Calculations on the (10-10) facet of ScAuIn [P-62m] (4.4 Å film) with DFT-HSE06 (remark: doubtful: it includes the strain energy of another functional's geometry) yield a specific surface energy of 1.25 J/m^2.
Calculations on a Se_{F} center in Cs2RbGaF6 [Fm-3m] (1 in 18) with DFT-HSE06 (remark: doubtful: it includes the strain energy of another functional's geometry) yield a ΔE_sub of 5.70 eV.
With GFN1-xTB (tight binding), we obtain for NbW2MoS8 [Imm2] a mean density of states in a window of roughly ±0.4 eV centred on E_F of 0.395 states/eV per atom.
Calculations on a neutral Ca_{Bi} center in CaIn2Bi [P4/mmm] (32-atom cell) with vdW-DF-C09 yield a mean density of states in a window of roughly ±0.4 eV centred on E_F of 0.459 states/eV per atom.
Calculations on a neutral P vacancy (site 2 of 3) in Ga6Al2P3As5 [Pm] (32-atom cell) with DFT-HSE06 yield a calculated maximum gap around the Fermi energy of 0.299 eV and a calculated gap between the highest occupied and lowest unoccupied levels of 0.000 eV.
Calculations on ordered Cu2HgSi0.5Ge0.5S2Se2 [P1] with PBEsol+D3(BJ) (remark: doubtful: it includes the strain energy of another functional's geometry) yield a mixing enthalpy with respect to C2 Cu2HgGeS2Se2 and C2 Cu2HgSiS2Se2 of 1.453 meV/atom.
Calculations on a neutral V_{Al} center in Au4Al [I4/m] (25-atom cell) with DFT-PBEsol yield a mean outward relaxation of the nearest neighbours around the defect of -0.100 Å and a maximum host-atom displacement of 0.102 Å.
With r2SCAN+SOC, we obtain for the (1 1 1) facet of In3Sn [Pm-3m] (8.1 Å film) (remark: doubtful) a work function φ of 3.98 eV.
With DFT-r2SCAN, we obtain for the (11-20) facet of V4AuAlC2 [P-6m2] (7.2 Å film) a mean distance to the closest neighbouring atom of 2.136 Å, a film thickness measured between the outermost atomic centers of 6.194 Å and a closest atom–atom distance of 1.886 Å.
Calculations on Cu3AgMo2Te8 [F222] with rev-vdW-DF2 yield a volume of 28.9 Å³ per atom.
With PET-OMat-S (machine-learned potential), we obtain for Au8CuSn2 [C2/m] a formation energy per atom of -0.06 eV/atom.
Calculations on a neutral v_{Ta} center (site 1 of 5) in Ta5VC3 [P3m1] (36-atom cell, from the pure elements) with PET-OMAD-S (machine-learned potential) yield a formation enthalpy of 4.57 eV.
Calculations on a Zn_{Ni} center in LaNi2Al5 [Immm] (1 in 8) with DFT-PBEsol yield a ΔE_sub of 1.34 eV.
Calculations on the (1 1 0) facet of YCrO4 [I4_1/amd] (10.0 Å film) with DFT-PBEsol yield a specific surface energy of 0.75 J/m^2.
With HLE17, we obtain for a Mo_{Al} center (next to 8 Al and 4 Ti) in TiAl2 [I4_1/amd] (1 in 16) a mean density of states in a window of roughly ±0.4 eV centred on E_F of 0.535 states/eV per atom.
With DFT-PBEsol, we obtain for CsSnSb [P63mc] a formation energy per atom of -0.35 eV/atom.
Calculations on the (0 0 1) facet of MgIr2O6 [P4_2/mnm] (4.6 Å film) with DFT-PBEsol yield a calculated bandgap of 0.00 eV.
With DFT-r2SCAN, we obtain for Fe4Co3NiB4 [Amm2] an a of 7.071 Å, a b of 4.167 Å and a cell parameter along the c axis of 7.244 Å.
With DFT-PBEsol, we obtain for a Mg_{Al} center in gamma-TiAl (6.25% Mg) a mean density of states in a window of roughly ±0.4 eV centred on E_F of 0.923 states/eV per atom.
With DFT-PBEsol, we obtain for the (100) surface of CrTiCN [P4mm] (10.3 Å film) a work function φ of 4.18 eV.
Calculations on a (001) film of Hf2Sn (about 14 Å thick) with DFT (LDA) yield a work function φ of 4.10 eV.
Calculations on the (010) surface of AgAl3 [Pmmn] (8.0 Å film) with DFT (LDA) (remark: doubtful: it includes the strain energy of another functional's geometry) yield a specific surface energy of 1.21 J/m^2.
With DFT-PBEsol, we obtain for an Ir_{V} center in zircon-type LuVO4 (1 in 6) a ΔE_sub of 8.79 eV.
Calculations on the (1 0 0) facet of LaPt2B2C [I4/mmm] (5.8 Å film) with DFT-HSE06 yield a mean density of states in a window of roughly ±0.2 eV centred on E_F of 0.433 states/eV per atom.